Calculated properties

## hydroxylated wurtzite ZnO(0001), with 5.6 bridging OH per nm², ordered monolayer of the aminosilane C12H29NSi (O-H* + R-SiMe2(NMe2) → O-SiMe2R* + HNMe2, R = octyl)
BEEF-vdW on rev-vdW-DF2 geometries results
remark: this kind of calculation missed its lab check; the polar slab has an unscreened field
surface coverage giving the lowest energy per molecule, out of 2.22 and 2.77: 2.22 molecules/nm²

## (111) face of bare aluminum, ordered monolayer of the phosphonic acid C4H11O3P (R-PO(OH)2 → RPO3* + H2, R = butyl)
r²SCAN+rVV10 on rev-vdW-DF2 geometries results
remark: this kind of calculation missed its lab check; at one density or more, the molecules pull a cation off the surface, and may etch it
surface density that minimises the energy per adsorbed molecule (3.63, 4.15 and 4.84 compared): 4.84 molecules/nm²

## (111) face of bare rhodium, ordered monolayer of the alkyne C20H38 (R-C≡CH → RCC* + ½ H2, R = octadecyl)
BEEF-vdW on rev-vdW-DF2 geometries results
remark: this kind of calculation missed its lab check
surface density that minimises the energy per adsorbed molecule (4.02, 4.6 and 5.36 compared): 5.36 molecules/nm²

## (100) face of bare copper, ordered monolayer of the thiol C6HF5S (R-SH → RS* + ½ H2, R = pentafluorophenyl)
BEEF-vdW on rev-vdW-DF2 geometries results
remark: this kind of calculation missed its lab check; without the metal adatoms that real thiolates bind
surface density that minimises the energy per adsorbed molecule (2.63, 3.16 and 3.94 compared): 3.94 molecules/nm²

## bare W(110), ordered monolayer of the carboxylic acid C9H18O2 (R-COOH → RCOO* + ½ H2, R = octyl)
optB88-vdW on rev-vdW-DF2 geometries results
remark: this kind of calculation missed its lab check; at one density or more, a carboxylate has bent over, and binds through its carbon too
surface density that minimises the energy per adsorbed molecule (3.54, 4.04 and 4.72 compared): 3.54 molecules/nm²

## bare RuAl(110), ordered monolayer of the carboxylic acid C9H18O2 (R-COOH → RCOO* + ½ H2, R = octyl)
r²SCAN+rVV10 on rev-vdW-DF2 geometries results
remark: this kind of calculation missed its lab check; r2SCAN+rVV10's magnetism here may be an artefact
surface density that minimises the energy per adsorbed molecule (3.19, 3.99 and 5.32 compared): 5.32 molecules/nm²

## bare Pt(111), ordered monolayer of the carboxylic acid C7H5F9O2 (R-COOH → RCOO* + ½ H2, R = 1H,1H,2H,2H-perfluorohexyl)
optB88-vdW on rev-vdW-DF2 geometries results
remark: this kind of calculation missed its lab check
surface density that minimises the energy per adsorbed molecule (2.5, 3 and 3.75 compared): 3.00 molecules/nm²

## bare AlN(10-10), ordered monolayer of the amine C4H11N (R-NH2 → RNH2*, R = butyl)
rev-vdW-DF2 results
remark: this kind of calculation missed its lab check; at one density or more, protons moved, so the layer isn't quite the equation's product
surface density that minimises the energy per adsorbed molecule (2.59, 3.24 and 4.32 compared): 2.59 molecules/nm²